With PBE0-D3(BJ), we obtain for gaseous MoF5(NHMe) a shortest centre–ligand Mo–F bond length of 1.834 Å, a longest Mo–F distance from central atom to ligand of 1.846 Å, a d_Mo-N (central atom-ligand bond) of 1.912 Å, a partial charge on the central Mo from IAO population analysis of 2.19 e and a Q_Bader of the central Mo of 3.11 e.
With PBE0-D3(BJ), we obtain for gaseous MoF5(SMe) a shortest centre–ligand Mo–F bond length of 1.827 Å, a longest Mo–F distance from central atom to ligand of 1.843 Å, a d_Mo-S (central atom-ligand bond) of 2.316 Å, a partial charge on the central Mo from IAO population analysis of 2.07 e and a Q_Bader of the central Mo of 2.97 e.
With ωB97X-D3(BJ), we obtain for gaseous MoF5(OH) (name: pentafluoro(hydroxo)molybdenum) a length of the shortest bond between central Mo and ligand F of 1.830 Å, a longest centre–ligand distance r_max(Mo–F) of 1.845 Å, a Mo–O distance of 1.819 Å, a minimum bond angle θ(F–Mo–F) of 85 degrees, a largest angle subtended at Mo by two F atoms of 179 degrees and a smallest ∠(F–Mo–O) of 85 degrees.
Calculations on gaseous MoF5 (name: molybdenum pentafluoride) with ωB97X-D3(BJ) yield a length of the shortest bond between central Mo and ligand F of 1.790 Å, a longest centre–ligand distance r_max(Mo–F) of 1.865 Å, a minimum bond angle θ(F–Mo–F) of 90 degrees and a largest angle subtended at Mo by two F atoms of 179 degrees.